When iron-doped wurtzite GaN (4.17% of cation sites) (zero external stress, random alloy modelled by one Ga₄₆Fe₂N₄₈ SQS) is calculated with DFT-LDA (remark: not checked against measurements), the electromechanical coupling coefficient k_t² is 1.6 %.
We ran RPBE//rev-vdW-DF2 on NH₃ on N(CH₃)₂/Mo(321) at a precoverage of 3.6 N(CH₃)₂/nm² (periodic surface cell of 1.11 square nanometres) (remark: the same calculation in rev-vdW-DF2 missed its lab check on clean surfaces) and found that its binding energy to the surface (negative if bound) is 0.01 eV and its ΔE_ads relative to the clean surface (positive = weaker adsorption) is 0.78 eV.
When the nearest metal to an H on metal at an O vacancy holding one H (charge +1) in In-Ga-O in the amorphous phase (In:Ga at. ratio 2:1) is calculated with LAK ΔSCF on r2SCAN geometries (remark: not checked against measurements; a learned potential made the glass; without the cell's charged background, about 0.2 eV higher per unit of positive charge; some sites aren't minima in HSE06; some sites include a lasting rearrangement of the glass), the average Ga 2p binding energy shift for 14 sites occupied by Ga, with respect to the Ga average in the defect-free film is 0.13 eV, the lowest Ga 2p chemical shift from the mean gallium binding energy in the defect-free film (14 sites where the atom is gallium) is -0.33 eV, the Ga 2p core-level binding energy shift relative to the Ga average in the defect-free film (maximum over 14 sites where the atom is Ga) is 0.48 eV, the average Ga 2p binding energy of the 7 sites bonded to 3 O and 1 H minus the average for Ga in the defect-free film is 0.22 eV and the average Ga 2p binding energy of the 6 sites bonded to 4 O and 1 H minus the average for Ga in the defect-free film is 0.10 eV.
When interstitial W in zinc-blende SiGe [F-43m] (an ordered alloy, charge +1, spin 1/2, about C3v symmetry, nucleus: Si with 4 Ge at 2.40 to 2.41 Å, 6.04 Å from the atom with the most spin, mean of 3 alike) is calculated with HSE (remark: sensitive to the k-mesh; the isotropic part lacks core polarization), the isotropic ²⁹Si hyperfine parameter A_iso is -6.05 MHz and the anisotropic part b of the silicon-29 hyperfine interaction (where A∥ = a + 2b) is -1.04 MHz.